DFT results

crystal  symmetry  system  functional  remark  result
amorphous In-Zn-O with In:Zn = 2:1  -  In atom (bonded to 4 O; 3.01 Å from the defect) at an O vacancy holding one H (charge +1; as H on metal; the missing O was bonded to 2 In and 2 Zn; nearest metals Zn at 2.2 Å, Zn at 2.3 Å, In at 2.3 Å, In at 2.6 Å and In at 3.0 Å)  r2SCAN  not checked against measurements; a learned potential made the glass; without the cell's charged background, about 0.2 eV higher per unit of positive charge; with the core hole its sign may differ  initial-state In 1s core-level shift (CLS) from the mean In binding energy in the defect-free film 0.33 eV; ΔE_B(In 1s, initial state) with respect to the same site in the defect-free cell 0.04 eV
reaction Ru(C6H6)(chd)* → Ru(chd)* + C6H6* on Al-terminated RuAl(100) precovered with 1.2 chd per nm²  -  1.61 nm² cell, chd: 1,3-cyclohexadiene  optB88-vdW//rev-vdW-DF2  the same calculation in rev-vdW-DF2 missed its lab check on clean surfaces' barriers; DFT didn't follow the whole path  energy barrier for the surface reaction from the adsorbed initial state 1.23 eV; transition-state level on the energy profile, with the gas-phase reactant as zero 0.28 eV
ZrSiO4  I41/amd  F on O's site next to N on O's site, charge +1, spin 1/2, about Cs symmetry, nucleus: Si with 3 O at 1.62 to 1.63 Å and 1 N at 1.74 Å, 1.74 Å from the atom with the most spin  r2SCAN on HSE06 geometries  the isotropic part lacks core polarization  isotropic ²⁹Si hyperfine parameter A_iso 35.4 MHz; A_dip(²⁹Si) (A∥ = A_iso + 2A_dip) 0.93 MHz
amorphous In-Zn oxide (In:Zn = 1:1)  -  nearest metal to an H on metal at interstitial H (charge -1)  HSE06 ΔSCF on r2SCAN geometries  not checked against measurements; a learned potential made the glass; some sites aren't minima in HSE06; some sites include a lasting rearrangement of the glass; most sites probably have a lower form  1σ scatter in ΔE_B(In 3d) over 11 sites where the atom is In 0.30 eV
the gas-phase protolysis Rh(CH2CHCHCH2)Cp + CH3OH → Rh(CH2CHCHCH2)(CH3O) + CpH  -  -  transition-state theory with Eckart tunneling on PBE0-D3(BJ)//ωB97X-D3(BJ)  the same calculation in ωB97M-V missed its lab check on rates  base-10 logarithm of the limiting high-pressure rate constant k_∞ in cm³ molecule⁻¹ s⁻¹ at 100 °C -33.1; base-10 logarithm of the limiting high-pressure rate constant k_∞ in cm³ molecule⁻¹ s⁻¹ at 200 °C -28.5; base-10 logarithm of the limiting high-pressure rate constant k_∞ in cm³ molecule⁻¹ s⁻¹ at 300 °C -26.0; base-10 logarithm of the limiting high-pressure rate constant k_∞ in cm³ molecule⁻¹ s⁻¹ at 400 °C -24.2
In-Ga-Zn oxide (amorphous, 3:2:1 metal atomic ratio)  -  O atom (neighbours Ga at 1.90 Å (which has 4 O), Ga at 1.94 Å (3 O), Zn at 2.09 Å (4 O), In at 2.12 Å (6 O); 2.84 Å from the defect) at an O vacancy holding one H (charge -1; as H on metal; the missing O was bonded to 1 In, 1 Ga and 1 Zn; nearest metals In at 1.7 Å, Ga at 1.8 Å, Ga at 2.7 Å, Ga at 3.1 Å and In at 3.7 Å)  r2SCAN ΔSCF  not checked against measurements; a learned potential made the glass; metals trap two of the electrons, and in HSE06 such forms are almost never as stable as charge +1; includes a lasting rearrangement of the glass; without the cell's charged background, about 0.2 eV higher per unit of positive charge  core-electron binding energy shift ΔCEBE of O 1s from the O mean in the defect-free film 0.76 eV
bare wurtzite ZnO(10-10)  -  ordered monolayer of the alcohol C8H18O (R-OH → RO* + H*, R = octyl, H* on a surface anion), 2.98 molecules per nm², 1 per cell  r2SCAN+rVV10 on rev-vdW-DF2 geometries  this kind of calculation missed its lab check; such changes were mostly too negative  WF shift vs. uncoated substrate (flat-band vacuum-level step) -0.70 eV
OH-bearing amorphous Al2O3, rearranged  -  recoil ejection of H from the surface, kick along the outward normal to the H atom, which has 1 H-O bond to the surface and is outermost, 1.11 nm² cell at 0 K, one trajectory after a recoil of 6.896 eV  r2SCAN molecular dynamics  a learned potential made the glass  increase in potential energy at t = 1.53 fs 1.41 eV; increase in potential energy at t = 3.38 fs 3.60 eV; increase in potential energy at t = 6.3 fs 4.96 eV; increase in potential energy at t = 11.68 fs 5.43 eV; increase in potential energy at t = 19.29 fs 5.57 eV